DFT results

With HSE06, we obtain for a Na-on-Si substitution in 4H-SiC [P63mc, #186] (2a site, 4-fold coordinated by C, average neighbour distance 1.88 Å, with elemental reservoirs) (remark: not checked against measurements) a formation energy with Fermi level in mid gap of 7.42 eV, a most stable charge with Fermi level in mid gap of -1 e, a formation energy with Fermi level at valence band top (charge +1) of 7.05 eV, a formation energy with Fermi level at valence band top (charge 0) of 7.54 eV, a formation energy with Fermi level at valence band top (charge -1) of 8.99 eV and a formation energy with Fermi level at valence band top (charge -2) of 10.79 eV.
With HSE06, we obtain for Cu in an interstitial position in ferroelectric orthorhombic ZrO2 (atoms exchanged with reservoirs of the pure elements) (remark: a lower state may be missing; not checked against measurements) a formation energy with Fermi level in mid gap of 2.93 eV, a most stable charge with Fermi level in mid gap of 1 e, a formation energy with Fermi level at valence band top (charge +3) of -2.47 eV, a formation energy with Fermi level at valence band top (charge +2) of -1.99 eV, a formation energy with Fermi level at valence band top (charge +1) of 0.17 eV and a formation energy with Fermi level at valence band top (charge -1) of 9.24 eV.